Simulation summary

With RPBE//rev-vdW-DF2, we obtain for Ir–H bond cleavage in adsorbed IrH on Ir(111), leaving Ir* and H* (remark: this method puts whole depositions too far uphill) a reaction energy with each species adsorbed separately of 0.11 eV.
With RPBE//rev-vdW-DF2, we obtain for the reaction Ru(CH2CHCHCH)(PhEt)* → Ru(PhEt)* + CH2CHCHCH* on Ru(0001) (PhEt: ethylbenzene) (remark: this method puts whole depositions too far uphill) a reaction energy with each species adsorbed separately of -0.44 eV.
Calculations on hydrogen transfer from adsorbed Ta(NH3)I2 to the N-terminated ε-TaN(10-11) surface to form adsorbed Ta(NH2)I2 with r2SCAN+rVV10//rev-vdW-DF2 (remark: this method puts whole depositions too far uphill) yield a reaction energy with each species adsorbed separately of -1.09 eV.
Calculations on the reaction SiH4 → SiH3* + H* (opening one of the surface's Si-Ge bonds) on Cl-terminated Si0.5Ge0.5(100)-(2×1) (one Cl per dimer atom) (1.22 nm² of surface per supercell) with HSE06-D3(BJ)//r2SCAN+rVV10 (remark: not checked against measurements; one random arrangement of the alloy) yield a ΔE_rxn (separated reactants → adsorbed products) of 0.21 eV.
Calculations on the reaction NH2* + aniline → NHPh* + NH3 on SiO2(101) (α-cristobalite, NH2 coverage 4.9 nm⁻²) (1.63 nm² of surface per supercell) with ωB97M-V//r2SCAN+rVV10 (remark: not checked against measurements; the slab has a lower form; the surface is metastable, as it has a lower form) yield a ΔE_rxn (separated reactants → adsorbed products) of -0.69 eV, a ΔE, separated reactants → separated products of -0.27 eV and an E_des of the gaseous product of 0.42 eV.
Calculations on the reaction Ti(Cp)* → Ti(cyclo[CCHCHCHCH])* + H* on Si-terminated C54-TiSi2(111) with rev-vdW-DF2 (remark: this method puts whole depositions too far uphill) yield a reaction energy with each species adsorbed separately of 0.59 eV.
Calculations on CH2N(ads) → HCN(ads) + H(ads) on HfSi(210) (Si termination, b < c < a setting) with r2SCAN+rVV10//rev-vdW-DF2 (remark: not checked against measurements) yield a reaction energy with each species adsorbed separately of 0.63 eV.
Calculations on the reaction Co(iPr-amd)* → Co* + iPr-amd* on Co/Si-terminated CoSi2(110) (iPr-amd: N,N'-diisopropylacetamidinate) with RPBE//rev-vdW-DF2 (remark: this method puts whole depositions too far uphill) yield a reaction energy with each species adsorbed separately of -0.44 eV.
With r2SCAN+rVV10//rev-vdW-DF2, we obtain for the reaction SiClI* → SiCl* + I* on Ru/Si-terminated CsCl-type RuSi(110) (remark: not checked against measurements) a reaction energy with each species adsorbed separately of -0.45 eV.
With r2SCAN+rVV10//rev-vdW-DF2, we obtain for the dissociation step *Rh(C2H5)Cl2 → *RhCl2 + *C2H5 on the (111) facet of Rh (remark: this method puts whole depositions too far uphill; the slab's lower magnetic state isn't used) a reaction energy with each species adsorbed separately of -0.04 eV.
With optB88-vdW//rev-vdW-DF2, we obtain for the reaction Al(N(CH3)2)(Cp)* → Al(Cp)* + N(CH3)2* on Al-terminated Al3Ti(110) (remark: this method puts whole depositions too far uphill) a reaction energy with each species adsorbed separately of 0.25 eV.
With RPBE//r2SCAN+rVV10, we obtain for the reaction AlMe3 → AlMe2* + Me* (AlMe3 = trimethylaluminium) on bare (100) face of TiN (1.16 nm² of surface per supercell) (remark: not checked against measurements) a ΔE_rxn (separated reactants → adsorbed products) of 0.66 eV.